DFT results

## Ru, Hᵢ migration, path: the lowest for long-range travel along one line
r2SCAN results
remark: the same calculation in PBEsol missed its lab check
migration volume (positive if pressure raises the barrier): 1.1 Å3
slope of migration energy vs. tensile biaxial strain in the (001) plane: -77 meV/%
strain derivative of the migration barrier for uniaxial stress along [100] (tensile strain positive): -28 meV/%

## baddeleyite (ZrO₂), Agᵢ migration, path: the lowest for long-range travel, charge +1
r2SCAN results
remark: a rival form or path lies close; not checked against measurements
migration volume (positive if pressure raises the barrier): 5.8 Å3
slope of migration energy vs. tensile biaxial strain in the (001) plane: -106 meV/%
strain derivative of the migration barrier for uniaxial stress along [100] (tensile strain positive): -27 meV/%

## monoclinic HfZrO₄ in Pc, No. 7, Feᵢ migration, an ordered alloy, path: the lowest for long-range travel along one line, charge +3
r2SCAN results
remark: a change of spin could lower the barrier; a rival form or path lies close; not checked against measurements
migration volume (positive if pressure raises the barrier): -2.6 Å3

## Si, Mgᵢ migration, path: the lowest for long-range travel, charge +2
r2SCAN results
remark: this method missed its lab check
migration volume (positive if pressure raises the barrier): 4.7 Å3
slope of migration energy vs. tensile biaxial strain in the (001) plane: -36 meV/%
minimum strain derivative of the migration barrier over orientations, uniaxial stress along [110] (tensile strain positive): -42 meV/%
highest change in migration barrier per unit tensile strain over all orientations, uniaxial stress along [110]: 8 meV/%

## baddeleyite-type HfO₂, Wᵢ migration, path: the lowest for long-range travel along one line, charge +2
HSE06 results
remark: a change of spin could lower the barrier; a rival form or path lies close; not checked against measurements
migration volume (positive if pressure raises the barrier): 5.3 Å3
slope of migration energy vs. tensile biaxial strain in the (001) plane: -214 meV/%
strain derivative of the migration barrier for uniaxial stress along [100] (tensile strain positive): -11 meV/%

## GaN, Bᵢ migration, path: the lowest for long-range travel within one plane, charge +1
HSE06 results
remark: a rival form or path lies close; not checked against measurements
migration volume (positive if pressure raises the barrier): -5.1 Å3
slope of migration energy vs. tensile biaxial strain in the (001) plane: 279 meV/%
minimum strain derivative of the migration barrier over orientations, uniaxial stress along [100] (tensile strain positive): 54 meV/%
highest change in migration barrier per unit tensile strain over all orientations, uniaxial stress along [100]: 176 meV/%

## monoclinic Ga₂O₃, Ptᵢ migration, path: the lowest for long-range travel along one line, charge +2
PBEsol results
remark: a rival form or path lies close; not checked against measurements
migration volume (positive if pressure raises the barrier): -0.1 Å3
slope of migration energy vs. tensile biaxial strain in the (001) plane: -31 meV/%
strain derivative of the migration barrier for uniaxial stress along [100] (tensile strain positive): 38 meV/%

## Cu, diffusion of Cu-site Ge via Cu vacancies, path: the lowest for long-range travel
RPBE results
remark: a rival form or path lies close; the same calculation in PBEsol missed its lab check
migration volume (positive if pressure raises the barrier): 2.1 Å3
minimum ∂Em/∂ε_biax over orientations, (111) plane, tensile strain positive: -25 meV/%
strain derivative of the migration barrier for biaxial strain in the (111) plane (tensile positive), maximum over orientations: -16 meV/%
minimum strain derivative of the migration barrier over orientations, uniaxial stress along [100] (tensile strain positive): -50 meV/%
highest change in migration barrier per unit tensile strain over all orientations, uniaxial stress along [100]: 20 meV/%

## ZnO, Nᵢ migration, path: the lowest for long-range travel, charge +1
HSE06 results
remark: a rival form or path lies close; not checked against measurements
migration volume (positive if pressure raises the barrier): -3.7 Å3

## cubic C in Fd3̄m, No. 227, Auᵢ migration, path: the lowest for long-range travel, charge +1
PBEsol results
remark: the same calculation in r2SCAN missed its lab check
migration volume (positive if pressure raises the barrier): 0.7 Å3
minimum ∂Em/∂ε_biax over orientations, (001) plane, tensile strain positive: -145 meV/%
strain derivative of the migration barrier for biaxial strain in the (001) plane (tensile positive), maximum over orientations: 151 meV/%
minimum strain derivative of the migration barrier over orientations, uniaxial stress along [110] (tensile strain positive): -151 meV/%
highest change in migration barrier per unit tensile strain over all orientations, uniaxial stress along [110]: 300 meV/%

## hexagonal close-packed Ti, diffusion of Ti-site W via Ti vacancies, path: the lowest for long-range travel within one plane
r2SCAN results
remark: a rival form or path lies close; the same calculation in PBEsol missed its lab check
migration volume (positive if pressure raises the barrier): -2.0 Å3
slope of migration energy vs. tensile biaxial strain in the (001) plane: -32 meV/%
minimum strain derivative of the migration barrier over orientations, uniaxial stress along [100] (tensile strain positive): -66 meV/%
highest change in migration barrier per unit tensile strain over all orientations, uniaxial stress along [100]: 60 meV/%

## 4H-SiC, diffusion of Si-site As via Si vacancies, path: the lowest for long-range travel within one plane, charge -2
DD-r2SCAN results
remark: a rival form or path lies close; not checked against measurements
migration volume (positive if pressure raises the barrier): -2.0 Å3